Computed values

DFT-PBEsol run on TiC(100)-supported In_6 cluster (bare support), unreacted with the surface (remark: the same calculation in r2SCAN+rVV10 missed its lab check; a larger cell may hold a lower, longer shape) finished: energy of the heaped or upright form less the flat-lying form = 0.18 eV
DFT-r2SCAN run on amorphous Ga2O3, O atom (bonded to 3 Ga; 3.84 Å from the defect) at an O vacancy holding one H (charge +1; as H on metal; the missing O was bonded to 3 Ga; nearest metals Ga at 1.9 Å, Ga at 2.2 Å, Ga at 2.6 Å, Ga at 2.7 Å and Ga at 2.9 Å) (remark: not checked against measurements; a learned potential made the glass; without the cell's charged background, about 0.2 eV higher per unit of positive charge; with the core hole its sign may differ) finished: initial-state O 1s binding-energy shift (relative to its element's mean in the defect-free film) = -0.07 eV, initial-state O 1s binding-energy shift (relative to the same atom without the defect) = 0.06 eV
DFT-HSE06 run on O vacancy near the interface of SiO2 on the polar faces of GaN, 1.1 Å into the amorphous SiO2 from interface 2, the N face, (000-1), of GaN against SiO2, total charge 0, reaction: Si-Si + a free H atom → Si• + H-Si, or a bridge of H (remark: one path at one site in one model; not checked against measurements) finished: forward barrier = 0.67 eV, reverse barrier = 1.74 eV, reaction energy (final less initial state) = -1.06 eV
PBEsol on rescaled r2SCAN geometries run on iridium (space group Fm-3m), (111) cleavage with Hf replacing Ir atoms at the fracture plane, 3.91 Hf per nm² or 1 per 4 primitive cells of the plane, neutral cell, cut between atomic planes 2.22 Å apart (remark: not checked against measurements) finished: relaxed work of separation (both faces together) = 5.23 J/m²
ωB97M-V//ωB97X-D3(BJ) run on gas-phase dissociation Hf(OMe)4(SMe2) → Hf(OMe)3(SMe2) + OCH3 (remark: not checked against measurements) finished: bond dissociation energy at 0 K = 5.13 eV
harmonic transition-state theory on rev-vdW-DF2 run on the reaction RuCl2(CO)3* + AlH2* → RuCl(CO)3* + AlH2Cl* on Al/Ru-terminated RuAl(110) (remark: this method missed its lab check on barriers) finished: log10 of the forward rate constant in s⁻¹ (200 °C, per site at unit coverages) = 5.0, log10 of the forward rate constant in s⁻¹ (300 °C, per site at unit coverages) = 6.5, log10 of the forward rate constant in s⁻¹ (400 °C, per site at unit coverages) = 7.5, log10 of the backward rate constant in s⁻¹ (300 °C, per site at unit coverages) = -6.9
DFT-r2SCAN run on amorphous In-Ga-Zn-O (In:Ga:Zn = 10:1:1), O atom (bonded to 4 In and 1 Zn; 3.94 Å from the defect) at interstitial H (charge -1; as a hydroxyl; nearest metals In at 2.4 Å, In at 2.7 Å, In at 2.8 Å, Ga at 2.9 Å and In at 3.4 Å) (remark: such values missed their lab check; a learned potential made the glass; the structure isn't a minimum in HSE06; it may ionize in a larger cell; metals trap two of the electrons, and in HSE06 such forms are almost never as stable as charge +1; includes a lasting rearrangement of the glass) finished: quadrupole coupling C_Q of ¹⁷O = -0.92 MHz, field-gradient asymmetry η = 0.60
collision-limit rate theory on ωB97M-V//ωB97X-D3(BJ) run on ligand-exchange pathway from ZrCl4 + Ga(CH3)3 to Zr(CH3)Cl3 + Ga(CH3)2Cl in the gas phase (remark: not checked against measurements; no saddle was found, and the real rate may be far lower) finished: log10 of an upper bound on the rate constant in cm³ molecule⁻¹ s⁻¹ (100 °C, high-pressure limit) = -13.2, log10 of an upper bound on the rate constant in cm³ molecule⁻¹ s⁻¹ (200 °C, high-pressure limit) = -12.1, log10 of an upper bound on the rate constant in cm³ molecule⁻¹ s⁻¹ (300 °C, high-pressure limit) = -11.4, log10 of an upper bound on the rate constant in cm³ molecule⁻¹ s⁻¹ (400 °C, high-pressure limit) = -10.9
DFT-r2SCAN run on amorphous Ga-Zn oxide (Ga:Zn = 5:1), O atom (bonded to 2 Ga and 2 Zn; 3.02 Å from the defect) at an O vacancy (charge 0; the missing O was bonded to 3 Ga; nearest metals Ga at 1.5 Å, Ga at 1.8 Å, Ga at 2.4 Å, Zn at 3.2 Å and Ga at 3.5 Å) (remark: such values missed their lab check; a learned potential made the glass) finished: quadrupole coupling C_Q of ¹⁷O = -3.97 MHz, field-gradient asymmetry η = 0.82
HSE06 on r2SCAN geometries run on amorphous In-Ga-Zn-O (In:Ga:Zn = 3:2:1), Zn atom (bonded to 4 O at 1.89 to 2.06 Å), defect-free, quenched sample 6 (remark: such values missed their lab check; a learned potential made the glass) finished: quadrupole coupling C_Q of ⁶⁷Zn = -22.5 MHz
DFT-r2SCAN run on pristine (100)-oriented Si0.5Ge0.5 surface with p(2×2)-ordered asymmetric dimers, one impact of a neutral 25 eV Ar atom, incident along the normal, aimed at a point 0.1 Å from the middle of the widest gap between the top atoms, on a line that passes 0.51 Å from Ge 2.9 Å below the top and 1.52 Å from Ge 4.3 Å below the top, slab at 0 K (remark: not checked against measurements; one trajectory, not a mean; too near zero to tell its sign) finished: lasting energy change (of the relaxed slab and whatever left it, at rest, over the untouched slab and the free projectile) = 0.05 eV
DFT-r2SCAN run on titanium mononitride (space group Fm-3m), antimony diffusion by exchange with a vacancy, on N's site, paired with a vacancy of N finished: Bader charge of Sb (in the lowest state) = -0.99 e, magnetic moment of Sb (in the lowest state) = 0 μB, relaxation volume (in the lowest state) = 22.6 Å³, shortest Sb-Ti distance (in the lowest state) = 2.37 Å, shortest Sb-N distance (in the lowest state) = 2.94 Å
r2SCAN+rVV10 run on Al(111)/w-AlN(0001)/Al(111) capacitor in short circuit, 8 cation planes thick, fcc Al strained to fit the film, abrupt single-domain model, polarized from bottom to top, with one N vacancy in the layer of cation plane 5 from the bottom, one per 58 Å², neutral cell, planes counted from the interface that the polarization points away from (remark: not checked against measurements; an electrode reconstructed) finished: mean cation Bader charge in cation plane 1 = 2.40 e, mean cation Bader charge in cation plane 2 = 2.40 e, mean cation Bader charge in cation plane 3 = 2.40 e, mean cation Bader charge in cation plane 4 = 2.36 e, mean cation Bader charge in cation plane 5 = 2.19 e, mean cation Bader charge in cation plane 6 = 2.40 e
optB88-vdW//rev-vdW-DF2 run on Si3H8 adsorbed on Si-terminated MnP-structured RhSi(011) (b < a < c) precovered with 7.6 Cl nm⁻², 1.58 nm² cell (remark: the same calculation in rev-vdW-DF2 missed its lab check on clean surfaces; an adsorbed state may be short-lived; it may split as it lands; it binds differently on the clean surface) finished: change in adsorption energy from the clean surface (positive if weaker) = 0.36 eV
r2SCAN+rVV10 run on terbium-doped HfO2, monoclinic P21/c polymorph, 18.8% cation-site substitution, 4.69% of O sites vacant as compensation, stress-free, one quasi-random Hf26Tb6O61 cell (remark: not checked against measurements) finished: mean optical permittivity = 4.43
ωB97X-D3(BJ) run on reaction of HfI4 with H2O2 to form Hf(OOH)I3 and HI in the gas phase finished: Hf-I distance (reacting bond in the first reactant) = 2.64 Å, Hf-I Mayer bond order (reacting bond in the first reactant) = 1.26, Hirshfeld charge on the Hf in the first reactant = 0.39 e, H-O distance (reacting bond in the second reactant) = 0.97 Å, H-O Mayer bond order (reacting bond in the second reactant) = 0.98
DD-r2SCAN run on cubic yttrium(III) oxide (space group Ia-3), complex formed by oxygen-site fluorine and yttrium-site calcium, in its lowest form at each charge (remark: not checked against measurements) finished: relaxation volume (charge +1, Fermi level at the valence band top) = 4.0 Å³, relaxation volume (charge +1, Fermi level at the conduction band bottom) = 8.6 Å³
r2SCAN+rVV10 on r2SCAN geometries run on atomic Sn incorporated interstitially in silicon-rich a-SiN:H ([H] = 13 at.%), charge 0, mean over cells (remark: not checked against measurements; the glass is a bond-switching model; a lower path may be missing) finished: barrier to migrate 10 Å from its lowest site = 4.76 eV
r2SCAN+rVV10 run on a-In2O3, reaction In-O + HCl → In-Cl + H-O of one molecule with one In-O bond, at one 2.33 Å bond picked for a low transition state, with the attacked In bonded to 6 O, and the leaving O to 4 In at angles of 105°, 120° and 134° to the bond (remark: this method missed its lab check on reaction energies; a learned potential made the glass; other bonds change too; the search is unsure in glasses with a metal; the molecule falls apart with no barrier; includes a lasting rearrangement of the glass) finished: free energy of reaction (each gas at 1 bar, 25 °C) = 0.51 eV, free energy of reaction (each gas at 1 bar, 400 °C) = 1.13 eV, free energy of reaction (each gas at 1 bar, 900 °C) = 1.94 eV
harmonic transition-state theory on r2SCAN+rVV10//rev-vdW-DF2 run on bromine transfer to the surface (TaBr5* → TaBr4* + Br*) on Si-terminated TaSi2(10-12) with an initial Si adatom density of 11.8 nm⁻², 1.53 nm² cell (remark: the same calculation in rev-vdW-DF2 missed its lab check on clean surfaces' barriers; may be too fast, as any rise to the separated fragments isn't counted) finished: log10 of the forward rate constant in s⁻¹ (200 °C) = 11.9, log10 of the forward rate constant in s⁻¹ (300 °C) = 12.0, log10 of the forward rate constant in s⁻¹ (400 °C) = 12.1, log10 of the reaction probability per collision from the gas (300 °C) = 0.0
HISS run on wurtzite aluminum nitride (space group P6_3mc), aluminum-site phosphorus, net spin 1 μB at charge -1 and 0 μB at charge -2 (remark: one charge is never the lowest (negative U); such values missed their lab check) finished: vertical emission energy if radiative (electron capture at charge -1) = 0.57 eV, vertical photoionization energy (electron release from charge -2) = 2.58 eV, vertical emission energy if radiative (hole capture at charge -2) = 4.04 eV, vertical photoionization energy (hole release from charge -1) = 6.05 eV
rev-vdW-DF2 run on C2 on the Ni-terminated (100) surface of δ-Ni2Si (axes b < a < c) bearing 19.1 Si atoms per nm², 1.05 nm² cell (remark: the surface itself rearranges; the layer rearranges into a lower form than its reference; an adsorbed state may be short-lived) finished: shortest bond from adsorbate C to surface Si = 1.83 Å, C-C bond length within the adsorbate = 1.46 Å
DFT-r2SCAN run on amorphous In-Ga-Zn-O (In:Ga:Zn = 3:1:2), O atom (bonded to 3 In and 1 Zn; 2.88 Å from the defect) at an O vacancy holding two H (charge +2; as one H on metal and a hydroxyl; the missing O was bonded to 4 In; nearest metals In at 2.1 Å, In at 2.3 Å, In at 2.3 Å, In at 2.6 Å and Ga at 3.5 Å) (remark: such values missed their lab check; a learned potential made the glass) finished: quadrupole coupling C_Q of ¹⁷O = 3.85 MHz, field-gradient asymmetry η = 0.55
r2SCAN with HSE06 band edges run on anatase (titania), oxygen-site selenium (remark: an unsure finite-size correction; the host's gap is unsure) finished: transition level above valence band (+6/+4) = 2.23 eV, transition level below conduction band (+6/+4) = 1.41 eV